- OH-terminated amorphous SiO2 (4.1 OH nm⁻²), reaction O-H* + MoF6 → O-MoF5* + HF at a full inhibitor layer of bis(dimethylamino)dimethylsilane (bound by SiMe2(NMe2)2 + H* → SiC4H12N* + C2H7N; 2.1 per nm²), cell footprint 1.45 nm², gas pressure set to 10 Pa: transition-state theory on optB88-vdW//r²SCAN+rVV10 (remark: not checked against measurements; one patch of a glass that a learned potential made; the slab has a lower form; with estimated vibrations) k_B T² d ln k/dT for the reaction from the adsorbed state at 400 °C 1.29 eV, log10 of the first-order rate constant for reaction of the adsorbed species, in s⁻¹, at 400 °C 1.3, log10 of the backward rate constant (s⁻¹) at 400 °C 11.7, log10 of the reactive sticking coefficient at 400 °C -9.0
- the reaction cyclo[CCHCH2CH(O)CHCH]* → cyclo[CCHCHCH(O)CHCH]* + H* on Ru(10-15): harmonic transition-state theory on optB88-vdW//rev-vdW-DF2 (remark: the same calculation in rev-vdW-DF2 missed its lab check on barriers) log10 of the rate constant of the forward reaction in s⁻¹ at 200 °C 8.5, log10 of the rate constant of the forward reaction in s⁻¹ at 300 °C 9.3, log10 of the rate constant of the forward reaction in s⁻¹ at 400 °C 9.9, log10 of the backward rate constant in site⁻¹ s⁻¹ at 300 °C and unit coverages 3.3
- OH-terminated amorphous Al2O3 (7.2 OH nm⁻²), reaction [C2H5O]* + Hf(NMe2)4 → NMe2* + [C2H5O]Hf(NMe2)3 (Hf(NMe2)4 = tetrakis(dimethylamido)hafnium) at a full inhibitor layer of ethanol (bound by EtOH + OH* → C2H5O* + H2O; 5.4 per nm²), cell footprint 1.11 nm², gas pressure set to 10 Pa: transition-state theory on r²SCAN+rVV10 (remark: not checked against measurements; from a constrained structure, not a true saddle; in the adsorbed product the ligand only bridges to the surface; one patch of a glass that a learned potential made; the products lie above the transition state; the separated products may be too high; the slab has a lower form; with estimated vibrations) common logarithm of the net per-site reaction rate in s⁻¹ at 150 °C, competition from other reactions ignored -9.8, common logarithm of the net per-site reaction rate in s⁻¹ at 250 °C, competition from other reactions ignored -8.9, common logarithm of the net per-site reaction rate in s⁻¹ at 350 °C, competition from other reactions ignored -8.3
- L12 Ni3Ge (space group Pm-3m), r2SCAN structure: r²SCAN+SOC + Boltzmann transport with a constant relaxation time (remark: the same calculation in r2SCAN missed its lab check on Hall coefficients for a constant mean free path; the mean Hall coefficient's sign depends on the scattering that is assumed) low-field ordinary Hall constant at 295 K (positive if hole-like) -8.84 ×10⁻¹⁰ m³/C
- Ni-site Si at the Σ11 symmetric tilt grain boundary with (113) boundary plane and [1-10] tilt axis in fluorite NiSi2, one antisite atom per 0.72 nm²: DFT (PBEsol) (remark: not checked against measurements) Rice-Wang change in reversible work of separation per antisite atom (negative if embrittling), antisite atom at its energetically preferred site on either cleaved surface -1.11 eV
- electron-attachment-induced cleavage of vapor-phase AlCl2(OH) into neutral AlCl(OH) and the atomic chlorine anion: B2GP-PLYP-D3(BJ)//ωB97X-D3(BJ) (remark: not checked against measurements) thermodynamic threshold (T = 0 K) 1.45 eV
- Si-terminated IrSi(011) slab (axes b < a < c) carrying adsorbed C2H2: RPBE//rev-vdW-DF2 (remark: the same calculation in rev-vdW-DF2 missed its lab check) adsorption energy E_ads (negative = bound) -1.58 eV, ΔE_form (ref. CH4(g) and H2(g)) 2.96 eV
- Si(111) with a monolayer of H (one on each outermost Si atom), etch step (*Si)3Si• + CH3Cl(g) → (*Si)3SiCl + CH3(g) (the dangling bond taking Cl from CH3Cl), periodic slab with a lateral area of 1.15 nm²: HSE06-D3(BJ)//r²SCAN+rVV10 with a ωB97M-V cluster correction (remark: r2SCAN+rVV10 missed its lab check on barriers; semilocal DFT tends to lower or remove radicals' barriers) activation energy from the adsorbed state 0.58 eV, ΔE_TS vs. isolated reactants 0.34 eV, reverse activation energy relative to the adsorbed products 0.97 eV, overall E_a (max. rise from any state to a later one, incl. desorption) 0.58 eV
- low-density a-InGaZnO4 model with ρ = 5.24 g·cm⁻³, O vacancy (charge +1; the missing O was bonded to 2 Ga and 1 Zn; nearest metals Ga at 1.8 Å, Zn at 2.1 Å, Ga at 2.5 Å, In at 3.4 Å and In at 3.7 Å): LAK on r²SCAN geometries (remark: not checked against measurements; a learned potential made the glass; this form is never the stable one in HSE06) In, Ga and H hyperfine-induced ESR width (SD of the full spectrum about its centre) 141.1 mT, standard deviation of the complete electron paramagnetic resonance line shape from hyperfine coupling to all indium, gallium and hydrogen nuclei but the single largest contributor 7.7 mT, PR_spin (fraction of cell, ≈170 atoms) 0.029
- SiCl2 adsorbed on hydroxylated monoclinic ZrO2(-111), with 4.5 bridging OH per nm², coverage 0.75 per nm², intact: r²SCAN+rVV10 (remark: not checked against measurements; a bond of the surface opens) adsorption energy (negative if bound) -2.58 eV
- monoclinic hafnia (space group P21/c, No. 14), Co_Hf: DD-RSH-CAM (remark: less sure for a partly filled d or f shell; this method missed its lab check) (+/0) level relative to the valence band maximum 1.13 eV, (+/0) level's depth below the conduction band minimum 5.65 eV, (0/-) level relative to the valence band maximum 1.77 eV, (0/-) level's depth below the conduction band minimum 5.01 eV, (-/2-) level relative to the valence band maximum 2.81 eV, (-/2-) level's depth below the conduction band minimum 3.98 eV
- bare C54-phase TiSi2(001), C atom (bonded to 3 H and Si; one of 3 alike) of intact adsorbed SiMe3Cl, areal coverage of 0.64 per square nanometer: PBEsol ΔSCF on r²SCAN+rVV10 geometries (remark: its lab check passed, but had no case like this; the thin slab distorts; the surface is metastable, as it has a lower form; at best metastable, as a reacted form is lower; a charge-transfer final state, so the main line may lie higher) C 1s core-electron binding energy (CEBE) from E_F on a scale anchored to one measured line 285.87 eV
- amorphous Ga-Zn oxide (Ga:Zn = 1:1), Ga atom (neighbours O at 1.81, 1.81, 1.83 and 1.88 Å; nearest metal Zn at 2.93 Å; 2.37 Å from the defect) at interstitial H (charge +1; as a hydroxyl; nearest metals Ga at 2.4 Å, Ga at 2.5 Å, Ga at 2.5 Å, Zn at 2.6 Å and Zn at 2.7 Å): HSE06 ΔSCF on r²SCAN geometries (remark: not checked against measurements; a learned potential made the glass; without the cell's charged background, about 0.2 eV higher per unit of positive charge) ΔBE(Ga 2p) relative to the Ga mean in the defect-free film 0.47 eV
- interstitial C atom at the 48.9° asymmetric Σ51 grain boundary (1 -4 0)/(-10 -2 7) of bcc Mo, site 104 of 123, sorted from most to least stable with an ML potential, 0.81 solute atoms nm⁻²: r²SCAN + Landauer transport (remark: this method missed its lab check on pure metals' clean boundaries) Δγ_GB (specific resistance change from the clean GB) -0.007 fΩ m², specific resistance (resistance × area) 1.01 fΩ m², average probability that an electron coming from the (1 -4 0) grain is reflected 56.2 %, average probability that an electron coming from the (-10 -2 7) grain is reflected 54.0 %, ballistic Landauer conductance per unit area 0.5446 ×10¹⁵ S/m²
- wurtzite-type AlN with zinc substituted on 8.33% and titanium on 8.33% of the cation sites, (0001) film, +1% epitaxial strain, one Al40Zn4Ti4N48 SQS supercell: DFT (LDA) (remark: not checked against measurements) lattice parameter a 3.151 angstrom, c-axis lattice parameter 4.912 angstrom
- nickel cluster (n = 6) on a graphene support, lowest-energy isomer identified, without surface reaction: DFT (PBEsol) (remark: the same calculation in r2SCAN+rVV10 missed its lab check) E_b/n relative to isolated adatoms (positive = attractive) 1.19 eV, detachment energy of one atom to an isolated adatom 1.53 eV, formation energy per atom relative to the bulk metal 2.18 eV, cluster binding energy per atom with respect to atoms in vacuum (> 0 if bound) 3.28 eV, binding energy relative to separate adsorbed clusters of 4 and 2 atoms (positive if bound) 2.56 eV, binding energy relative to separate adsorbed clusters of 3 and 3 atoms (positive if bound) 2.81 eV